Computed values

Crystal; Symmetry; Case; Functional; Result
Fe4Co3Ni intermetallic; Im-3m, no. 229; -; GGA-PBEsol; bulk elastic modulus 221 GPa
SnSi2 (tin silicide); I-4m2, no. 119; (110) plane strained biaxially by -0.8%; mBJ; calculated lowest direct band-gap energy E_dir 0.780 eV